First-principles data

compound & space group & case & method & average nearest-neighbor distance [Å] & minimum distance from K to its nearest neighbors [Å] & largest K–ligand distance in the first coordination shell [Å] \\
\hline
KCaCO₃F & P6̄m2 & +2% biaxial strain in the (0001) plane, other dimensions held & DFT-r2SCAN & 1.779 & 2.809 & 2.995 \\